First-principles data

Compound; Symmetry; experiment; Functional; Result
MnSnTeO6; P321, No. 150; -; HSE06; "calculated least direct gap 2.05 eV; calculated band gap with spin-orbit coupling 2.06 eV"
ZnNiF4; Cmmm, No. 65; -; HSE06; calculated least direct gap 5.76 eV
C5H3BrO2; P2_1/c, No. 14; -; HSE06; "calculated least direct gap 3.59 eV; calculated band gap with spin-orbit coupling 3.42 eV"
CaSnS3; R-3, No. 148; CaSnS3 (orthorhombic, Pnma): band gap = 1.72 eV (film); HSE06; "calculated least direct gap 2.84 eV; calculated band gap with spin-orbit coupling 2.66 eV; calculated least direct gap with spin-orbit coupling 2.81 eV"
C10H11BrO; P21; -; HSE06; "calculated least direct gap 5.36 eV; calculated band gap with spin-orbit coupling 5.27 eV"
Cs3Rb2Br5; C2/m; -; HSE06; "calculated least direct gap 5.53 eV; calculated band gap with spin-orbit coupling 5.35 eV; calculated least direct gap with spin-orbit coupling 5.35 eV"
Tl2Al2Sb2O7; P-3m1, No. 164; -; HSE06; "calculated least direct gap 4.12 eV; calculated band gap with spin-orbit coupling 4.00 eV; calculated least direct gap with spin-orbit coupling 4.05 eV"
Ba2CuO2Cl; R-3m, No. 166; -; HSE06; "calculated least direct gap 3.89 eV; calculated band gap with spin-orbit coupling 3.88 eV"
C8H7O2RbTe; P2_1/c, No. 14; -; r²SCAN+rVV10; "calculated least direct gap 2.03 eV; calculated band gap with spin-orbit coupling 1.89 eV"
CsYIn2Br6; R3, No. 146; -; HSE06; "calculated least direct gap 4.07 eV; calculated band gap with spin-orbit coupling 3.75 eV"
CaMn2Bi2; P2_1/m, No. 11; -; HSE06; calculated least direct gap 0.57 eV
CrTi(PO4)2; P1; -; HSE06; calculated least direct gap 1.63 eV
NiSb(PO4)2; P2_1/m, No. 11; -; r²SCAN+U; "calculated least direct gap 0.41 eV; calculated band gap with spin-orbit coupling 0.33 eV"
C12H14Cl2N2OSZn; P-1, No. 2; -; HSE06; "calculated least direct gap 3.90 eV; calculated band gap with spin-orbit coupling 3.86 eV"
RbKPuO4; Cmcm, No. 63; -; HSE06; calculated least direct gap 2.81 eV
Ca2MnSe3; Pnma, No. 62; -; HSE06; calculated least direct gap 2.72 eV